Computed values

PBEsol gives the band of the O-H stretch of OH bonded to Hf (the 2nd highest in wavenumber of 3 such; one mode per cell) at the reacting site before the step Hf-O-H* + SiH(NMe2)3 → Hf-O-SiH(NMe2)2* + HNMe2 (earlier: HfCl4 binds at O-H and loses Cl as HCl, then H2O replaces the grafted group's Cl with OH, releasing HCl (three times)) on hydroxylated α-cristobalite SiO₂(101) (single silanols, 4.9 OH/nm²) (1.6 nm² cell) (remark: not checked against measurements; rough, from few k-points) an integrated IR absorption intensity per cell, summed over both in-plane polarisations of 140 km/mol. PBEsol predicts that the band of the C-C stretch of C bonded to three C and Mo (mixed with the bend of CH bonded to two C and three Mo; one mode per cell) at the reacting site after the step Pt(MeCp)Me3 → Pt(MeCp)Me2* + Me* on bare Mo(110) surface (1.1 nm² cell) (remark: not checked against measurements; other bonds also changed, which the equation doesn't show; the product may have lower forms) has an IR intensity per cell with the field normal to the surface of 0.4 km/mol. rev-vdW-DF2 predicts that the band of the symmetric Hf-O stretch of OH bonded to two Hf (mixed with the Hf-O stretch of OH bonded to Hf; one mode per cell) on a-HfO₂ with 6.7 surface OH sites per nm² (1.2 nm² cell) (remark: not checked against measurements; one small patch, and a learned potential made the glass; less sure, as it couples to atoms that were held) has an IR intensity per cell with the field normal to the surface of 26 km/mol. PBEsol predicts that the band of the wag of SiH2 bonded to N and O (mixed with the scissor of SiH2 bonded to N and O; one mode per cell) at the reacting site before the step O-H* + O-SiH2(NEt2)* → (O)2SiH2* + HNEt2 (earlier: SiH2(NEt2)2 binds at O-H and loses NEt2 as HNEt2) on amorphous InGaZnO4 with 6.9 OH per nm² (1.2 nm² cell) (remark: not checked against measurements; one small patch, and a learned potential made the glass) has an IR intensity per cell with the field normal to the surface of 0.0 km/mol. r2SCAN+rVV10 gives the band of the rock of CH3 bonded to Ga (the 2nd highest in wavenumber of 3 such; 2 modes per cell) at the reacting site after the step Ga(CH3)3(g) → Ga(CH3)2* + CH3* (at two bonded surface atoms (bare Si and bare Si)) on (110)-oriented silicon with hydrogen surface termination outside the reaction site (1.3 nm² cell) (remark: not checked against measurements; the product may have lower forms) an IR intensity per cell with the field normal to the surface of 2.5 km/mol. rev-vdW-DF2 predicts that the band of the bend of CH bonded to two C and Ru (mixed with the C-C stretch of CH2 bonded to two C; the 4th highest in wavenumber of 7 such; one mode per cell) at the reacting site after the step Ru(chd)(CO)3 → Ru(chd)(CO)2* + CO (chd = 1,3-cyclohexadiene) on β-Si3N4(0001) with 6.0 NH2 and 6.0 NH per nm² (1.5 nm² cell) (remark: not checked against measurements; the product may have lower forms) has an IR intensity per cell with the field normal to the surface of 0.0 km/mol. PBEsol gives the band of the bend of CH bonded to two C and Ru (mixed with the bend of CH bonded to two C; the 2nd highest in wavenumber of 6 such; one mode per cell) at the reacting site before the step C5H5* + H* → CpH (earlier: CpH dissociates at a bond to H) on bare Ru(0001) surface (1.0 nm² cell) (remark: not checked against measurements) an IR intensity per cell with the field normal to the surface of 0.0 km/mol.